Simulation summary

formula & symmetry & case & theory & remark & result \\
\hline
monoclinic HfO$_2$ & P2$_1$/c & scandium at the hafnium position & DFT (r2SCAN) & - & QTAIM charge of the Sc atom with the defect in the +1 charge state 2.12 e; QTAIM charge of the Sc atom with the defect in the -1 charge state 2.12 e \\
gas-phase reaction Mo(OMe)4 → Mo(OMe)3 + OMe & - & - & r2SCAN-D4//PBE0-D3(BJ) & not checked against measurements; a ground state's spin is unsure & bond dissociation enthalpy at 298 K 303.7 kJ/mol \\
Al in place of Ga with additional F near the interface of amorphous SiO$_2$ atop amorphous InGaZnO$_4$ in model 2 & - & depth in a-InGaZnO$_4$ = 4.1 Å, relative to interface 1 & hybrid DFT (HSE06) & one site in one model; this method missed its lab check & Fermi contact coupling of 17O at the atom carrying the most spin, charge state 0 -51.9 MHz \\
methylated amorphous SiO2 (a model of SiOCH), with 2.8 Si-CH3 and 1.4 OH per nm², carrying the product of O-H* + Ru(cymene)(chd) → O-Ru(cymene)(chd·H)* & - & H2 adsorbed, simulation cell cross-section 1.45 nm² & r2SCAN+rVV10 & one patch of a glass that a learned potential made; the slab may have a lower form & change in the cell's dipole moment on adsorption (positive if its positive end points outward) -0.01 e Å; ZPE correction to E$_{ads}$ 0.05 eV; entropy change on adsorption (harmonic approximation, 250 °C, 1 bar) -74 J/(mol K) \\
decomposition of surface-bound NH$_3$ to surface-bound NH$_2$ and hydrogen adatom on Mo(321) & - & - & harmonic transition-state theory on r2SCAN+rVV10//rev-vdW-DF2 & the same calculation in rev-vdW-DF2 missed its lab check on barriers & log10 k$_{fwd}$ (s⁻¹) at 200 °C 7.0; log10 k$_{fwd}$ (s⁻¹) at 300 °C 7.9; log10 k$_{fwd}$ (s⁻¹) at 400 °C 8.5; log10 k$_b$ (s⁻¹ per site, unit coverages) at 300 °C -5.1; log10 of the reactive sticking probability at 300 °C 0.0 \\
gas-phase reaction GaBr3(OMe2) → GaBr3 + Me2O & - & - & ωB97M-V//PBE0-D3(BJ) & this method missed its lab check & bond dissociation enthalpy at 298 K 94.4 kJ/mol; Gibbs free energy of reaction at 298 K and 1 bar 49 kJ/mol; Gibbs free energy of reaction at 500 K and 1 bar 16 kJ/mol; Gibbs free energy of reaction at 700 K and 1 bar -16 kJ/mol \\
fluorine substituting for oxygen in amorphous indium gallium zinc oxide (In:Ga:Zn = 3:1:2) & - & Q = +1, fluoride ion, CN = 3, r(In–F) = 2.10/2.20/2.30 Å & DFT (r2SCAN) & a learned potential made the glass & highest local vibrational mode frequency of the defect (harmonic, frozen host) 423 cm⁻¹; atoms-in-molecules (AIM) charge on that fluorine atom -0.78 e \\
a-Si$_3$N$_4$ with 4.3 NH$_2$/nm² and 4.3 NH/nm² & - & (cyclopentadienyl)tris(dimethylamido)hafnium adsorbed on a full inhibitor layer of 1,2,4-triazole (bound by triazole + NH2* → C2H2N3* + NH3; 3.4 per nm²), simulation cell cross-section 1.16 nm² & transition-state theory on rev-vdW-DF2//r2SCAN+rVV10 & not checked against measurements; one patch of a glass that a learned potential made; the slab has a lower form; with estimated vibrations & log10 of the rate constant for non-dissociative desorption in s⁻¹ at 150 °C 12.9 \\
clean ruthenium (0001) surface & - & tetrakis(dimethylamido)hafnium adsorbed on a full inhibitor layer of butanethiol (bound by BuSH → C4H9S* + ½ H2; 5.7 per nm²), simulation cell cross-section 1.57 nm² & r2SCAN+rVV10 & - & shortest Hf–H distance between the molecule and an inhibitor (Hf in the molecule, H in the inhibitor) 3.40 Å; elevation of the precursor's Hf above the highest non-hydrogen atom of the undisturbed layer 4.0 Å; net Bader charge on the adsorbed molecule 0.01 e \\
aqueous cleavage of the Si-O bond of Si(OH)2-O in the ring Si(OH)2O(Si(OH)2O)2 (a cluster model of strained SiO2) by HF with H3O⁺ & - & 1 M pre-complexed etchant, +3 explicit H2O, associative route & ωB97M-V/SMD//B3LYP-D4 & this method missed its lab check; in ωB97M-V/SMD it lies below a neighboring minimum, so is no barrier from that side & G$_{rel}$ of the 2nd TS (H transfer, 25 °C, reference: reactants at infinite separation) 34.3 kJ/mol \\
thermal ALD of CoSi2 on Si-terminated CoSi2(111) from Co(CO)3(NO), then SiH3Cl & - & doses: 10 Pa for 2 s then 100 Pa for 10 s, with 5 s purges & a mean-field microkinetic model on r2SCAN+rVV10//rev-vdW-DF2 (worse than guessing on published processes) & this model missed its lab check; the model has no sink for the precursor's carbon, so any that stays limits growth; saturation is unsure, as dense layers rebuild the surface; no growth of CoSi2, with solid Si3N4 favoured; that may be false, as this functional puts deposition too far uphill & net Co loading per cycle at T = 200 °C 0.00 atoms/nm²; net Si loading per cycle at T = 200 °C 0.00 atoms/nm²; net Co loading per cycle at T = 400 °C 0.00 atoms/nm²; net Si loading per cycle at T = 400 °C 0.00 atoms/nm² \\
a shorted capacitor of polar (Pca21) Hf0.5Zr0.5O2 (111) between Cr(111) electrodes & - & 6 cation planes thick, ordered alloy, bcc Cr strained to fit the film, abrupt single-domain model, polarization counted from cubic fluorite, at the interface that the polarization points away from & r2SCAN+rVV10 & not checked against measurements; the electrode is strained by up to 6.0% & N$_{contacts}$/A for Zr(film)–Cr(electrode) 13.3 per nm²; shortest contact distance between film Zr and electrode Cr atoms 2.85 Å; average contact length d$_{avg}$ from zirconium in the film to chromium in the electrode 3.18 Å \\
a-TiO$_2$ slab with 4.1 surface OH per nm² & - & reaction O-H* + TiCl4 → O-TiCl3* + HCl at a full inhibitor layer of butanethiol (bound by BuSH + OH* → C4H9S* + H2O; 2.7 per nm²), surface cell area 1.46 nm², p = 10 Pa & transition-state theory on r2SCAN+rVV10 & not checked against measurements; an unconfirmed saddle; one patch of a glass that a learned potential made; the separated products may be too high; with estimated vibrations & base-10 logarithm of the per-site net rate in s⁻¹ at 150 °C, assuming no competing reactions 1.8; base-10 logarithm of the per-site net rate in s⁻¹ at 250 °C, assuming no competing reactions 3.8; base-10 logarithm of the per-site net rate in s⁻¹ at 350 °C, assuming no competing reactions 4.2 \\
polycrystalline fcc Au interconnect line with 1 nm of nonconducting liner & - & trench twice as deep as wide, 295 K, diffuse walls, grain length a third of the conductor's width & PBEsol + SOC + a Boltzmann-Landauer line model & not checked against measurements; some of the line model's inputs missed their lab checks; the grain boundaries' resistance may not be converged; the grain boundaries' resistance may depend on the cell & normalized line resistance R/L for a 12 nm trench width 746 Ω/μm \\
gaseous SnMe3(OSiH3) & - & name: trimethyl(siloxo)tin & ωB97M-V//ωB97X-D3(BJ) & not checked against measurements; the ion is at best metastable & VDE of the anion 1.73 eV \\
AlMe2Cl adsorbed on fluorinated β-Ga2O3(010), with 2.9 terminal F and 8.7 bridging F per nm² & - & coverage 0.73 per nm², reacted: split into AlCH3 (on F and O), CH3 (on Ga) and Cl (on Ga), 1 Al-C and 1 Al-Cl bonds opened & ωB97M-V//r2SCAN+rVV10 & not checked against measurements; counts from the monomer, though the vapour can be largely dimers; the surface is metastable, as it has a lower form; other products may be lower & reactive chemisorption energy, gas-phase reference (negative = exothermic) -3.51 eV \\
copper–silver neutral-atom pair in isolation & - & lowest-lying state found, unrestricted orbitals & scalar-relativistic MP2 & unlike r2SCAN's & number of spin-up minus spin-down electrons with the atoms 1 Å apart 0.00 \\
reduced-density amorphous InGaZnO$_4$ (ρ = 5.53 g cm⁻³) & - & Zn atom (neighbours O at 1.87, 1.95 and 2.19 Å; H at 1.69 Å; nearest metal Ga at 2.91 Å; 1.69 Å from the defect) at an O vacancy holding one H (charge -1; as H on metal; the missing O was bonded to 1 Ga and 3 Zn; nearest metals Zn at 2.0 Å, Ga at 2.2 Å, Zn at 2.5 Å, Zn at 2.5 Å and Zn at 2.7 Å) & HSE06 ΔSCF on r2SCAN geometries & not checked against measurements; a learned potential made the glass; it may ionize in a larger cell; metals trap two of the electrons, and in HSE06 such forms are almost never as stable as charge +1; without the cell's charged background, about 0.2 eV higher per unit of positive charge & Zn 2p BE shift vs. mean Zn BE of the defect-free film 0.45 eV \\
beryllium–xenon neutral-atom pair in isolation & - & lowest potential curve found, separated-atom asymptote set to zero & scalar-relativistic MP2 & not checked against measurements & potential energy of interaction with the atoms 1 Å apart 60.02 eV; potential energy of interaction with the atoms 1.1 Å apart 42.44 eV; potential energy of interaction with the atoms 1.2 Å apart 29.99 eV; potential energy of interaction with the atoms 1.3 Å apart 21.16 eV; potential energy of interaction with the atoms 1.4 Å apart 14.97 eV; potential energy of interaction with the atoms 1.5 Å apart 10.67 eV \\
cubic Dy$_2$O$_3$ & - & calcium at the dysprosium position, substitutional 8a site bonded to 6 O, mean bond length at the site 2.28 Å, atoms exchanged with the pure elemental phases & hybrid DFT (HSE06) & a lower state may be missing; the guest's 4f shell is frozen; not checked against measurements & midgap formation energy 2.44 eV; favoured charge state with the Fermi energy at the middle of the band gap -1 e; formation energy E$_f$ of the defect with charge +2 for a Fermi level at the top of the valence band 3.97 eV; formation energy E$_f$ of the defect with charge +1 for a Fermi level at the top of the valence band 4.11 eV; formation energy E$_f$ of the defect with charge 0 for a Fermi level at the top of the valence band 4.61 eV; formation energy E$_f$ of the defect with charge -1 for a Fermi level at the top of the valence band 5.18 eV \\
OH adsorbed on Ir(111) precovered with 5.8 O per nm² & - & 1.03 nm² cell & rev-vdW-DF2 & - & adsorbate net charge from Bader charge analysis -0.36 e; work function change upon adsorption, ΔΦ -0.01 eV; harmonic ν$_{max}$ of the adsorbate 3583 cm⁻¹ \\
reaction of H$_3$PO$_4$(aq) with the low-k SiOCH model cluster Si(CH$_3$)$_3$-OH that cleaves the Si–O bond & - & direct reaction in 1 M etchant without forming an adduct, 3 extra explicit solvent waters & LC-ωPBE-D3(BJ)/SMD//B3LYP-D4 & this method missed its lab check & Gibbs energy change ΔG for forming the prereaction complex from the separated reactants at 25 °C 23.0 kJ/mol; free energy of the product complex with respect to the isolated reactants at 25 °C 0.5 kJ/mol \\
bare RuAl(110) surface & - & surface Ru atom (bonded to 6 Al and 4 Ru, and to Cl of the adsorbate; 0.1 Å above the adsorbate-free surface's top heavy atom; one of 2 alike) beside reacted BCl3 (split into BCl2 (on Ru) and Cl (on Al and Ru)), θ = 1.00 nm⁻² & r2SCAN ΔSCF on r2SCAN+rVV10 geometries & its lab check passed, but had no case like this; other products may be lower & Ru 3d5/2 BE shift from the substrate signal -0.01 eV; initial-state part of BE(Ru 3d5/2) − BE(substrate Ru 3d5/2) 0.14 eV; final-state contribution to the Ru 3d5/2 core-level shift relative to the substrate peak -0.15 eV \\
aqueous conversion of [Ni(NH3)3(H2O)3]²⁺ (octahedral, triplet) to [Ni(NH3)3(H2O)2]²⁺ (square pyramidal, triplet) & - & liquid water as the balancing species & r2SCAN-D4/SMD//B3LYP-D4 with no outer waters & not checked against measurements & standard free energy change ΔG° at 25 °C 24.4 kJ/mol \\
Al(CH$_3$)I surface species on an Al$_3$Ti(110) slab with aluminum termination & - & - & optB88-vdW//rev-vdW-DF2 & the same calculation in rev-vdW-DF2 missed its lab check & E$_{form}$ using solid Al and CH$_4$, HI and H$_2$ gases as references -1.82 eV \\
amorphous 1:3:6 indium-gallium-zinc oxide & - & Zn atom (bonded to 4 O; 3.67 Å from the defect) at interstitial H (charge +1; as a hydroxyl; nearest metals Zn at 2.5 Å, Zn at 2.5 Å, Zn at 2.5 Å, In at 2.6 Å and Zn at 3.1 Å) & LAK on r2SCAN geometries & such values missed their lab check; a learned potential made the glass & C_Q(⁶⁷Zn) 25.5 MHz \\
clean InP(110) & - & reaction Zn(CH3)2(g) → ZnCH3* + CH3* (dissociative adsorption; ZnCH3 goes to the P atom and CH3 to the In atom) at two top atoms that surface each other across a trough (bare In and bare P), 1.47 nm² cell & RPBE//r2SCAN+rVV10 & r2SCAN+rVV10 missed its lab check on barriers & ΔE‡ (from the adsorbed state) -0.16 eV; apparent activation energy (TS relative to the separated reactants) 0.15 eV; barrier for the reverse reaction 0.19 eV; overall energy barrier (largest rise from any state to a later one) 0.31 eV \\
gas-phase dissociative electron attachment e⁻ + Si(OH)(OtBu) → Si(OH) + OtBu⁻ & - & - & PBE0-D3(BJ)//ωB97X-D3(BJ) & not checked against measurements & thermochemical threshold at 0 K 2.97 eV \\
the aqueous oxidation of the Si-Si bond of SiH3-SiH3 (a cluster model of silicon) by H2O2 & - & 3 further explicit waters, etchant at 1 mol/L, multistep oxidation & DLPNO-CCSD(T)/CBS//B3LYP-D4 plus ωB97M-V/SMD solvation & this method missed its lab check & Gibbs energy change ΔG for forming the prereaction complex from the separated reactants at 25 °C 28.9 kJ/mol; Gibbs energy change at 25 °C on going from the separated reactants to transition state 1 (Si-O formation accompanied by 2 H transfers) 120.9 kJ/mol; relative Gibbs energy of the intermediate adduct (25 °C, separated reactants taken as zero) 120.6 kJ/mol; Gibbs free energy of TS2 (Si–O formation, Si–Si and O–O cleavage, H transfer) relative to the separated reactants at 25 °C 143.1 kJ/mol; free energy of the product complex with respect to the isolated reactants at 25 °C -479.5 kJ/mol \\
Ni(dmap) adsorbed on Si-terminated NiSi2(111) & - & dmap: 1-dimethylamino-2-propoxide & rev-vdW-DF2 & - & adsorbate net charge from Bader charge analysis -0.83 e; work function change upon adsorption at one adsorbate per 1.15 nm² -1.18 eV; harmonic ν$_{max}$ of the adsorbate 3042 cm⁻¹ \\
Ge–Si bond oxidation in GeH(SiH$_3$)(OH)-SiH$_3$ (SiGe model cluster) by aqueous HO$_2$⁻ & - & 3 additional explicit water molecules, 1 M etchant, stepwise oxidation & r2SCAN-D4/SMD//B3LYP-D4 & this method missed its lab check; ωB97M-V's barriers for Ge and SiGe are far above those from measured etch rates & Gibbs free energy barrier at 25 °C (largest rise from the reactants or any preceding minimum) 21.8 kJ/mol; log10 of the per-bond transition state theory rate in s⁻¹ at 25 °C in 1 M etchant 9.0 \\
the gas-phase dissociative ionization e⁻ + Zr(NMe2)2(OH) → Zr(NMe2)2 + OH⁺ + 2 e⁻ & - & - & B2GP-PLYP-D3(BJ)//ωB97X-D3(BJ) & not checked against measurements; a ground state's spin is unsure & thermochemical threshold at 0 K 18.61 eV \\